We ran GGA-PBEsol on antiperovskite Ti3TlN and found that its formation energy per atom is -0.91 eV/atom. When barium scandium nitride (BaScN3) (Pm-3m) is calculated with GGA-PBEsol, the volume is 15.1 Å³ per atom. We ran r2SCAN-L on NbS2 (R-3m) and found that its calculated E_gap is 0.00 eV. Experiment gives NbS2 (phase not stated) a band gap of 0 eV (a metal, no gap). When InGa3N2As2 (P-4m2) is calculated with PET-OMat-S (machine-learned potential), the elastic stiffness constant C44 is 38.37 GPa, the highest Gamma-point phonon wavenumber of the calculated cell is 459.5 cm⁻¹, the ν_H is 0.323, the Vickers hardness H_V from an empirical formula is 5.330 GPa, the polycrystalline longitudinal sound velocity is 4.840 km s⁻¹ and the shear sound speed (polycrystalline) is 2.476 km s⁻¹. We ran PET-OMat-S (machine-learned potential) on the Ti-Nb-Mo-Cu compound Ti6NbMoCu4 (Pmmm) ((1,1) superlattice) and found that its volume is 15.3 Å³ per atom. We ran WC on the La-Au-In-Ag compound La2Au8InAg (P-4m2) ((2,2) superlattice) (remark: doubtful: it includes the strain energy of another functional's geometry) and found that its formation energy per atom is -0.47 eV/atom. We ran AM05 on the Fe-Pd-Ni compound FePdNi4 (P-3m1) ((1,1) superlattice) and found that its DOS within ~0.4 eV of E_F is 1.319 states/eV per atom, its spin polarisation of the electronic states near the Fermi level is -59.38 % and its maximum local spin moment is 2.587 Bohr magnetons. When NiPtAu2Ag4 (Pm) (1 + 1 superlattice) is calculated with MACE-MPA-0 (machine-learned potential), the G_Hill is 33.07 GPa, the E_Hill is 90.47 GPa, the ν_H is 0.368, the polycrystalline longitudinal sound velocity is 3.444 km s⁻¹, the shear sound speed (polycrystalline) is 1.576 km s⁻¹ and the Debye characteristic temperature from elastic data is 206.4 K. When aluminum sulfide (AlS) (I4/mmm) is calculated with AM05, the calculated E_gap is 0.51 eV. When wolframite-type GaNbO4 is calculated with DFT-LDA, the direction-averaged hole mass m_h (harmonic mean) is 2.082 m_0. We ran SevenNet-l3i5 (machine-learned potential) on AgAuC2O6 (R-3) ((1,1) superlattice) and found that its highest Gamma-point phonon wavenumber of the calculated cell is 1267 cm⁻¹. When Lu (P63/mmc) is calculated with r2SCAN-L, the DOS within ~0.4 eV of E_F is 1.524 states/eV per atom. We ran optB88-vdW on Sr2Sb2O4BrCl (Pm) ((1,1) superlattice) and found that its electron effective mass is 0.94 m_0. When the Pt-Au compound PtAu3 (R-3m) is calculated with GGA-PBEsol, the formation energy per atom is 0.01 eV/atom. When the Mo-Co-Pt compound MoCo3Pt4 (I4/mmm) is calculated with r2SCAN meta-GGA, the DOS within ~0.4 eV of E_F is 0.784 states/eV per atom, the spin polarisation of the electronic states near the Fermi level is -31.60 % and the maximum local spin moment is 2.220 Bohr magnetons. We ran r2SCAN+SOC on LaPd2SbP (P4/nmm) (remark: doubtful: it includes the strain energy of another functional's geometry) and found that its formation energy per atom is -1.04 eV/atom.